Simulation summary

r2SCAN+rVV10 gives a surface O atom (bonded to 2 Si, and to Sn of the adsorbate; 0.7 Å below the adsorbate-free surface's top heavy atom) beside intact adsorbed Sn(NMe2)4 on dried a-SiO2 slab with a free OH coverage of 1.4 nm⁻² and strained Si exposed at the surface (θ = 0.69 nm⁻²) (remark: one small patch, and a learned potential made the glass; the surface is metastable, as it has a lower form) a shortest O–Si bond length of 1.69 Å, a distance from O to its farthest bonded Si neighbor of 1.95 Å and a distance from surface O to the bonded Sn atom of the adsorbate of 2.05 Å.